| compound | theory | adhesion energy [meV/Å^2] | separation between the two sheets [Å] | interfacial dipole [eV] |
|---|---|---|---|---|
| MoSe2/MoS2 vdW heterojunction | r2SCAN+rVV10 | 17.5 | 3.48 | -0.0269 |